Simulation summary

PBEsol gives CuIn2Se3Cl (space group Cm, no. 8) (remark: doubtful: the gap is so narrow that the bands may be inverted) a mean electron effective mass of 0.12 m_e.
mBEEF predicts that Na2AgCl3 (space group Immm, no. 71) has a mean electron effective mass of 0.44 m_e.
PBEsol gives SrBiBS4 (space group C2/m, no. 12) (remark: doubtful) a mean electron effective mass of 0.41 m_e.
rSCAN predicts that Tl2InWO3F3 (space group R3) has a mean electron effective mass of 1.91 m_e.